scalar-relativistic Hartree-Fock gives a neutral Ne atom interacting with a neutral Pt atom in vacuum (unrestricted formalism, lowest electronic state obtained) (remark: unlike r2SCAN's) a net number of unpaired spins (1.8 Å apart) of 2.
harmonic transition-state theory on RPBE//rev-vdW-DF2 gives N(CH₃)₃* → CH₃N(CH₂)CH₃* + H* on Mo(110) a log10 of the forward rate constant in s⁻¹ (200 °C) of 6.2, a log10 of the forward rate constant in s⁻¹ (300 °C) of 7.3, a log10 of the forward rate constant in s⁻¹ (400 °C) of 8.1, a log10 of the backward rate constant in s⁻¹ (300 °C, per site at unit coverages) of 2.1 and a log10 of the reaction probability per collision from the gas (300 °C) of -8.8.
HSE06 on r²SCAN geometries gives an In atom (neighbours O at 2.03, 2.16, 2.28 and 2.40 Å; nearest metal Ga at 3.04 Å; 1.73 Å from the defect) with the most spin in its sphere at an O vacancy holding one H (charge 0; as H on metal; the missing O was bonded to 2 In and 1 Ga; nearest metals In at 1.7 Å, In at 2.0 Å, Ga at 2.2 Å, Zn at 3.4 Å and Zn at 3.5 Å) in amorphous In-Ga-Zn oxide (In:Ga:Zn = 1:3:2) (remark: a learned potential made the glass; this form is never the stable one in HSE06) a net s spin on the atom (in its PAW sphere) of 0.167 electrons, a net p spin on the atom (in its PAW sphere) of 0.087 electrons and a net d spin on the atom (in its PAW sphere) of 0.005 electrons.
rev-vdW-DF2 gives the reaction CH2C(CH2)OH* → CH2C(CH2)O* + H* on Ir(111) (remark: this method missed its lab check) an activation barrier from the adsorbed reactant of 0.41 eV.
harmonic transition-state theory on r²SCAN+rVV10//rev-vdW-DF2 gives the reaction Co(tmeda)Cl2* → Co(CH3N(CH2)CH2CH2N(CH3)CH3)Cl2* + H* on Co/Si-terminated CoSi(100) (tmeda: tetramethylethylenediamine) (remark: the same calculation in rev-vdW-DF2 missed its lab check on barriers; the energy of spin polarization is rev-vdW-DF2's; the barrier may be far too high, as the path may not begin at the reactant's lowest pose; the slab's lower magnetic state isn't used) a log10 of the forward rate constant in s⁻¹ (200 °C) of 1.8, a log10 of the forward rate constant in s⁻¹ (300 °C) of 3.9 and a log10 of the forward rate constant in s⁻¹ (400 °C) of 5.5.
ωB97X-D3(BJ) gives SiH₂Cl₂ + HN(CH₃)₂ → SiH₂ClN(CH₃)₂ + HCl (gas-phase protonolysis) an activation entropy at 298 K and 1 bar (from separated reactants, singlet path) of -166.7 J/(mol K) and a zero-point contribution to the activation enthalpy (from separated reactants, singlet path) of -7.0 kJ/mol.
HSE06-D3(BJ)//r²SCAN+rVV10 with a ωB97M-V cluster correction gives the etch step (*O)3SiF + HF(g) + H2O(g) → (*O)2SiF2 + *OH + H2O(g) (HF breaking the Si-O back bond, with H2O as the proton's relay) on α-cristobalite SiO₂(101) with a surface fluorine density of 4.9 nm⁻² (1.63 nm² slab model) (remark: not checked against measurements) a co-adsorption energy of both molecules before reaction (negative if bound) of -0.79 eV, a reaction energy (from the separated reactants to the separated products) of 0.15 eV and a reaction energy (from the separated reactants to the adsorbed products, before desorption) of -0.43 eV.
r²SCAN with HSE06 band edges gives P on the Li site in ferroelectric LiNbO₃ [#161] (remark: a further charge may be stable) a highest stable charge of 4 e and a lowest stable charge of 0.00 e.
harmonic transition-state theory on optB88-vdW//rev-vdW-DF2 predicts that RuO₄* → RuO₃* + O* on Ru(0001) (remark: the same calculation in rev-vdW-DF2 missed its lab check on barriers; it probably has a faster way to split; the saddle is mainly another motion than the bond's breaking; further bonds break past the saddle) has a log10 of the forward rate constant in s⁻¹ (200 °C) of 10.1, a log10 of the forward rate constant in s⁻¹ (300 °C) of 10.4, a log10 of the forward rate constant in s⁻¹ (400 °C) of 10.6, a log10 of the backward rate constant in s⁻¹ (300 °C, per site at unit coverages) of 1.1 and a log10 of the reaction probability per collision from the gas (300 °C) of 0.0.
ωB97M-V//ωB97X-D3(BJ) predicts that gaseous Pd(PF3)2 (name: bis(trifluorophosphine)palladium) has a P 3p share of the extra electron's orbital in the relaxed anion of 48 %, a Pd 5s share of the extra electron's orbital in the relaxed anion of 10 %, a F 2p share of the extra electron's orbital in the relaxed anion of 8 %, a share of the extra electron's orbital in the relaxed anion that lies outside the free atoms' occupied shells of 30 % and a root-mean-square radius of the extra electron's orbital in the relaxed anion of 2.5 Å.
optB88-vdW//r²SCAN+rVV10 predicts that the reaction O-H* + Mo(MeCp)(CO)2(NO) → O-Mo(CO)2(NO)* + MeCpH (Mo(MeCp)(CO)2(NO) = dicarbonyl(methylcyclopentadienyl)(nitrosyl)molybdenum) at a full inhibitor layer of acetylacetone (enol) (bound by Hacac + OH* → C5H7O2* + H2O; 3.6 per nm²), less one molecule per cell, on amorphous Al2O3 with 7.2 OH per nm² (1.11 nm² cell) (remark: not checked against measurements; one patch of a glass that a learned potential made; the slab has a lower form) has a transition-state energy (relative to the separated reactants) of 0.96 eV, an activation barrier (from the adsorbed state) of 1.82 eV, a shift of the transition-state energy by the inhibitor (inhibited less uninhibited surface, each at its best site) of 0.96 eV, a reaction energy (from the separated reactants to the adsorbed products) of 0.36 eV and a reaction energy (from the separated reactants to the separated products) of 0.51 eV.
harmonic transition-state theory on r²SCAN+rVV10//rev-vdW-DF2 predicts that Br transfer from adsorbed SiHBr₂ to the Si/Ti-terminated C54-TiSi₂(131) surface (unit cell with a < b < c) to give SiHBr* and Br* (remark: the same calculation in rev-vdW-DF2 missed its lab check on barriers) has a log10 of the forward rate constant in s⁻¹ (200 °C) of 12.0, a log10 of the forward rate constant in s⁻¹ (300 °C) of 12.1, a log10 of the forward rate constant in s⁻¹ (400 °C) of 12.2 and a log10 of the backward rate constant in s⁻¹ (300 °C, per site at unit coverages) of 3.3.
r²SCAN with semicore states predicts that an O atom (bonded to 4 In at 2.10 to 2.31 Å) (the higher in coupling of 2 such) in amorphous InGaO_x (In/Ga = 3/1) (pristine structure from quench run 4) (remark: such values missed their lab check; a learned potential made the glass) has a quadrupole coupling C_Q of ¹⁷O of -1.96 MHz.
r²SCAN predicts that a Si DB (three O back bonds) with the DB atom replaced by B near the interface of SiO₂ on the (0001) and (000-1) faces of 4H-SiC (in a-SiO₂ 4.6 Å from interface 1, the Si-face 4H-SiC(0001)/a-SiO₂ interface) (remark: one site in one model; not checked against measurements) has a passivation reaction energy (negative if exothermic) exchanging atoms with α-rhombohedral B and Si (Fermi level at mid-gap of 4H-SiC) of -1.09 eV.
r²SCAN predicts that Cl trapped at a vacancy of C in TaC [#225] (6 Ta and 12 C around the Cl atom, energy to form the vacancy counted, Cl₂ gas as the Cl source, removed C placed in a pure C reservoir) (remark: not checked against measurements) has a solution energy (without zero-point energy) of 3.14 eV and a solution energy (with zero-point energy) of 3.18 eV.
scalar-relativistic r²SCAN predicts that an isolated pair of neutral Li and Xe atoms (lowest electronic state found, positive if the Xe end is positive) has a dipole moment (0.35 Å apart) of 2.82 D, a dipole moment (0.4 Å apart) of 3.26 D, a dipole moment (0.45 Å apart) of 3.43 D, a dipole moment (0.5 Å apart) of 3.29 D, a dipole moment (0.6 Å apart) of -0.05 D and a dipole moment (0.7 Å apart) of 0.14 D.